Q: What does SG4 give for the (110) surface of Y$_{3}$Au$_{2}$Ga (#123) (10.0 Å film)?
A: The density of states within about 0.2 eV of the Fermi level is 0.721 states/eV per atom.

Q: What does PBEsol give for the (101) surface of Sn$_{4}$SbAs$_{2}$ (#121) (10.5 Å film)?
A: The work function is 4.39 eV.

Q: What does PBEsol give for Cu$_{2}$AlGaBr$_{8}$ (#5)?
A: The density is 4.150 g/cm³, the mean distance to the nearest neighbour is 2.352 Å, the lattice constant a is 8.123 Å, the lattice constant b is 10.47 Å, the lattice constant c is 8.122 Å and the β of the conventional cell is 90.02 °.

Q: What does LDA give for NaAgZnCdIn$_{2}$S$_{6}$ (#6) (remark: doubtful: it includes the strain energy of another functional's geometry)?
A: The formation energy is -0.71 eV/atom.

Task: estimate the HISS result for the (001) surface of NaCdAs (#62) (8.0 Å film) (remark: doubtful: it includes the strain energy of another functional's geometry).
Answer: surface energy 0.49 J/m2

Q: What does LDA give for SbTeBr (#156)?
A: The calculated smallest direct gap is 0.664 eV.

Task: estimate the r2SCAN result for neutral interstitial Mg ($\mathrm{Mg_{i}}$) in BaMgGe (#198) (24-atom cell, from the pure elements).
Answer: formation energy 2.36 eV

Q: What does HSE06 give for the (100) surface of Mg$_{2}$Rh$_{2}$Zn (#127) (12.9 Å film) (remark: doubtful)?
A: The density of states within about 0.2 eV of the Fermi level is 0.192 states/eV per atom.

Q: What does HSE06 give for a substitutional K impurity at the Rb site (8-fold site) in tetragonal H5 Mg1 Rb3 (I4/mcm, No. 140) (1/12 substitution)?
A: The substitution energy is -0.02 eV.

When bulk HfO2 (phase not stated) is measured, the band gap is 5.9 eV.
Task: estimate the HSEsol+SOC result for the (100) surface of HfO$_{2}$ (#60) (9.8 Å film).
Answer: calculated band gap 5.55 eV

Q: What does HSE06 give for the (100) surface of Ti$_{6}$C$_{2}$N (#136) (7.4 Å film)?
A: The density of states within about 0.2 eV of the Fermi level is 0.466 states/eV per atom.

Task: estimate the r2SCAN result for Cl replacing S ($\mathrm{Cl_{S}}$) (6-fold site) in Ta$_{3}$S$_{4}$ (#176) (1 in 16).
Answer: lattice constant a 9.714 Å, lattice constant c 3.339 Å, mean distance from the doped site to its 6 nearest neighbours 2.714 Å and change in volume per atom 1.363 %

Task: estimate the r2SCAN result for Ir replacing Pt ($\mathrm{Ir_{Pt}}$) (next to 3 Pt and 3 Te) in mitrofanovite Pt$_{3}$Te$_{4}$ (#166) (8.33% Ir).
Answer: lattice constant a 4.006 Å, mean distance from the doped site to its 6 nearest neighbours 2.659 Å and change in volume per atom 0.025 %

Q: What does r2SCAN give for a neutral Pd vacancy ($\mathrm{V_{Pd}}$) in TiNbPdZn (#99) (32-atom cell, from the pure elements)?
A: The formation energy is 2.29 eV.

Task: estimate the MACE-MPA-0 (machine-learned potential) result for Mn replacing Ni ($\mathrm{Mn_{Ni}}$) (next to 12 Ni) in Ni$_{7}$Sn (#225) (1 in 28).
Answer: substitution energy -0.72 eV

Q: What does rev-vdW-DF2 give for a neutral Ga-on-Ag antisite ($\mathrm{Ga_{Ag}}$) in Sc$_{4}$Au$_{2}$AgGa (#166) (32-atom cell, from the pure elements) (remark: doubtful: it includes the strain energy of another functional's geometry)?
A: The formation energy is -0.57 eV.

Q: What does PBEsol give for MgZr$_{2}$Ti (#123)?
A: The density of states within about 0.2 eV of the Fermi level is 0.934 states/eV per atom, the shear modulus (Hill average) is 36.88 GPa, the Young's modulus (Hill average) is 95.58 GPa, the elastic constant C11 is 153.2 GPa, the elastic constant C12 is 34.01 GPa and the elastic constant C13 is 60.02 GPa.

Q: What does SOGGA give for the (001) surface of Pt$_{4}$In (#74) (13.9 Å film)?
A: The density of states within about 0.2 eV of the Fermi level is 0.831 states/eV per atom.

Q: What does r2SCAN+rVV10 give for FeSeS (#14)?
A: The volume is 14.8 Å³/atom.

Task: estimate the PBEsol result for Se substituting for S in a sheet of In2TeS (1 in 9) (remark: doubtful).
Answer: electron affinity 4.75 eV

Task: estimate the PBEsol result for Sr$_{5}$Bi$_{2}$O$_{2}$ (#123).
Answer: electron effective mass 0.16 m_e

Task: estimate the LDA result for Sc replacing Ti ($\mathrm{Sc_{Ti}}$) in TiSe$_{2}$O$_{6}$ (#146) (1 in 4) (remark: doubtful: it includes the strain energy of another functional's geometry).
Answer: substitution energy 0.59 eV

Task: estimate the rVV10 result for Fe replacing S ($\mathrm{Fe_{S}}$) (site 1 of 3) in ZrS$_{3}$ (#11) (4.17% Fe).
Answer: net spin moment of the cell 2 μB and largest spin moment on one atom 2.110 μB

Q: What does PET-OMat-S (machine-learned potential) give for Ti substituting for Al in GaAlSb2 (I-42d) (1 in 10)?
A: The substitution energy is 0.97 eV.